When LaCeBr6 (P-6) (uniaxial strain ε = +2% along [11-20]) is calculated with PBE, the magnetization M is 0.12 Bohr magnetons per atom.

When CdInAlO4 (R3m) is calculated with PBE0, the calculated minimum direct band gap is 3.217 eV.